[ωB97M-V//ωB97X-D3(BJ)] dissociative ionization of gaseous Mn(CF3)(CO)5 to Mn(CF3)(CO)4⁺ + CO + 2e⁻ by electron impact (remark: not checked against measurements; far from the other functionals; the double hybrid and the other functionals disagree; a ground state's spin is unsure): thermochemical threshold energy at 0 K = 9.63 eV
[PBEsol] α-cristobalite SiO2(101) surface with 4.9 single silanol groups per nm², band of the umbrella of SiH3 bonded to O (mixed with the Si-O stretch of O bonded to Hf and Si; one mode per cell) at the reacting site after the step Hf-O-H* + SiH3(NiPr2) → Hf-O-SiH3* + HNiPr2 (earlier: HfCl4 binds at O-H and loses Cl as HCl, then H2O replaces the grafted group's Cl with OH, releasing HCl (three times)), 1.6 nm² per periodic cell (remark: not checked against measurements; the product may have lower forms): infrared intensity (per cell, field normal to the surface) = 260 km/mol
[optB88-vdW on rev-vdW-DF2 geometries] bare TiC(100), ordered monolayer of the thiol C12H26S (R-SH → RS* + ½ H2, R = dodecyl), 4.29 molecules per nm², 2 per cell (remark: this kind of calculation missed its lab check; such changes were mostly too negative; noisy by about 0.05 eV): change in work function on coating = -0.78 eV
[DD-RSH-CAM] 1T-hafnium disulfide in P-3m1, Mo at the Hf position (remark: less sure for a partly filled d or f shell): transition level above valence band (+1/0) = 0.29 eV, transition level below conduction band (+1/0) = 1.78 eV
[B2GP-PLYP-D3(BJ)//ωB97X-D3(BJ)] reaction TaF4(NiPr2)(g) → TaF3(NiPr2)(g) + F(g) (remark: not checked against measurements): bond dissociation energy at 0 K = 6.07 eV
[r2SCAN] In-Ga-Zn oxide (amorphous, 1:3:6 metal atomic ratio), O atom (bonded to 1 Ga and 2 Zn; 3.95 Å from the defect) at an O vacancy holding two H (charge +2; as one H on metal and a hydroxyl; the missing O was bonded to 2 Ga and 1 Zn; nearest metals Ga at 1.8 Å, Ga at 1.9 Å, Zn at 2.6 Å, Zn at 3.2 Å and Ga at 3.4 Å) (remark: such values missed their lab check; a learned potential made the glass): quadrupole coupling C_Q of ¹⁷O = 4.63 MHz, field-gradient asymmetry η = 0.18
[PBEsol on HSE06 geometries] β-gallium oxide in C2/m, complex of Zr at the Ga position and an O interstitial, charge 0, spin 1/2, on the Ga site with 6 O at a mean 2.00 Å, about C1 symmetry, nucleus: O with 2 Ga at 1.86 to 1.92 Å, 1 O at 2.05 Å and 1 Zr at 2.06 Å, 2.05 Å from the atom with the most spin (remark: this charge is never the stable one): isotropic ¹⁷O hyperfine coupling a = -34.6 MHz, axial ¹⁷O hyperfine coupling b (A∥ = a + 2b) = -46.5 MHz, quadrupole coupling eQVzz/h of ¹⁷O = -2.46 MHz, net spin on the atom (in its Voronoi cell) = 0.271 electrons
[RPBE on rescaled r2SCAN geometries] single Ar atom inserted into amorphous Ta2N, avg. over cells, w/o ZPE (remark: not checked against measurements; the chain of hops may not join up in DFT; leaves out a cell with no converged saddle; for H in metallic glasses such barriers are mostly above the measured ones; a learned potential made the glass): activation energy of permeation (per atom, from Ar gas) = 9.16 eV
[r2SCAN] amorphous ternary oxide containing indium and zinc in a mole ratio of 1 to 2, without defects (remark: such values missed their lab check, which had only other elements; a learned potential made the glass): mean size of the quadrupole coupling C_Q of ¹¹⁵In (mean over 7 quenched samples) = 189 MHz, mean size of the quadrupole coupling C_Q of ¹¹⁵In (lowest of 7 quenched samples) = 177 MHz, mean size of the quadrupole coupling C_Q of ¹¹⁵In (highest of 7 quenched samples) = 205 MHz, scatter (1σ) of the mean size of the quadrupole coupling C_Q of ¹¹⁵In (over 7 quenched samples) = 11 MHz
[CCSD(T)//ωB97X-D3(BJ)] the gas-phase dissociative electron attachment e⁻ + TeMePh → TePh + CH3⁻ (remark: not checked against measurements): thermochemical threshold energy at 0 K = 2.10 eV
[CCSD(T)//ωB97X-D3(BJ)] the gas-phase insertion B(CH3)3 + SiCl2 → CH3B(CH3)SiCl2CH3: reaction enthalpy at 298 K = -135.4 kJ/mol
[harmonic transition-state theory on RPBE//rev-vdW-DF2] O elimination from adsorbed CO2 to adsorbed CO on Si-terminated Mo3Si(110) already carrying 3.0 CO/nm², slab cell with a surface area of 1.35 nm² (remark: the reactant is unbound in this method, so this means little): log10 of the forward rate constant in s⁻¹ (200 °C) = 11.7, log10 of the forward rate constant in s⁻¹ (300 °C) = 12.1, log10 of the forward rate constant in s⁻¹ (400 °C) = 12.4
[optB88-vdW//rev-vdW-DF2] (CH3)2NNH2 adsorbed on the Mo(110) surface precovered with 3.6 × 10^14 PF3/cm², slab cell with a surface area of 1.12 nm² (remark: the same calculation in rev-vdW-DF2 missed its lab check on clean surfaces): adsorption energy (negative if bound) = -2.32 eV, change in adsorption energy from the clean surface (positive if weaker) = -0.52 eV
[r2SCAN+rVV10] Si(110) surface with each topmost Si atom bonded to one H atom, etch step (*Si)(*SiH)2SiH + Br(g) → (*Si)(*SiH)2Si• + HBr(g) (Br• taking H), A_cell = 1.25 nm²: change in the cell's outward dipole (after the step, with any gaseous product gone, from the surface before the step) = -0.01 e Å
[LC-ωPBE-D3(BJ)/SMD//B3LYP-D4 with no outer waters and a literature proton hydration energy] aqueous deprotonation with ligand loss [Sr(C6H5O2)(H2O)7]⁺ → [Sr(C6H4O2)(H2O)6] + H2O + H⁺, ligand, in any protonation state: catecholate (remark: the same calculation in ωB97M-V/SMD missed its lab check; the method's mean absolute error on like measurements is 4.1 log units): pKa at 25 °C = 12.7
[rev-vdW-DF2//r2SCAN+rVV10] (110) surface of diamond covered with hydrogen except at the reaction site, reaction H(g) + F* → HF(g) (abstraction by a radical) at a surface C atom, neighbouring C site occupied by H, cell area 1.07 nm² (remark: not checked against measurements): adsorption energy before reaction (negative if bound) = -0.08 eV, reaction energy (from the separated reactants to the separated products) = -1.24 eV, reaction energy (from the separated reactants to the adsorbed products, before desorption) = -1.28 eV, desorption energy of the gaseous product = 0.04 eV
[PBE0-D3(BJ)//ωB97X-D3(BJ)] gas-phase dissociative electron attachment e⁻ + MnCp(CO)2(N2) → Mn(CO)2(N2)⁻ + Cp (remark: not checked against measurements; the double hybrid and the other functionals disagree; a ground state's spin is unsure): thermochemical threshold energy at 0 K = 2.95 eV
[rev-vdW-DF2] N2H4* + Cl* → NH2NH* + HCl* on Ru(0001) predosed to 5.9 Cl per nm², slab cell with a surface area of 1.02 nm² (remark: not checked against measurements): reaction energy (each species adsorbed separately) = 0.96 eV
[r2SCAN-D4//ωB97X-D3(BJ)] gas-phase protolysis NiH(tmeda)Cl + H2 → NiH2(tmeda) + HCl, tmeda: tetramethylethylenediamine (remark: the same calculation in ωB97M-V missed its lab check on activation energies; the saddle lies below the separated products; a ground state's spin is unsure): activation enthalpy at 298 K (from separated reactants, singlet path) = 49.3 kJ/mol
[PBEsol on rescaled r2SCAN geometries] vanadium trialuminide in I4/mmm, cleavage along the (101) plane, D0₂₂, cleaved between planes 0.85 Å apart, Al-terminated on both sides (remark: not checked against measurements; may be of another magnetic state): relaxed work of separation (both faces together, in the 1×1 cell) = 4.48 J/m², rigid work of separation (both faces together, unrelaxed) = 4.54 J/m², peak traction (in rigid separation, estimated at r2SCAN's peak opening) = 25.6 GPa
[r2SCAN+rVV10 with HSE06 band edges] rock-salt PbSe in Fm-3m, interstitial Li (remark: a lower state may be missing; this method missed its lab check): highest stable charge = 1 e, lowest stable charge = 0.00 e
[r2SCAN+rVV10] bare amorphous HfO2, surface Hf atom (bonded to 5 O, and to O of the adsorbate; 1.9 Å below the adsorbate-free surface's top heavy atom) beside reacted EtOH (split into C2H5O (on Hf) and H (on O)), coverage 0.84 per nm² (remark: one small patch, and a learned potential made the glass; other products may be lower): shortest bond length Hf-O = 1.98 Å, longest bond length Hf-O = 2.26 Å, bond length Hf-O (to the adsorbate) = 2.00 Å
[r2SCAN+rVV10 + harmonic transition-state theory on rescaled r2SCAN geometries and vibrations] titanium nitride in Fm-3m, C_i diffusion, in its equilibrium configuration C kicks out a host N atom and occupies its site (remark: not checked against measurements; a lower path may have been missed; most of the impurity would be trapped at vacancies, so a measured diffusivity would be lower): log10 of the diffusivity in m²/s (100 °C) = -33.0, log10 of the diffusivity in m²/s (400 °C) = -21.4, log10 of the diffusivity in m²/s (800 °C) = -16.0, activation energy of diffusion (Arrhenius slope at 400 °C) = 1.92 eV, log10 of the diffusion prefactor D0 in m²/s (400 °C) = -7.0
[ωB97M-V//ωB97X-D3(BJ)] protonolysis reaction RuH(O)F3(g) + H2(g) → RuH2(O)F2(g) + HF(g) (remark: this method missed its lab check on activation energies; a species has a lower, rearranged form): activation enthalpy at 298 K (from separated reactants, singlet path) = 106.6 kJ/mol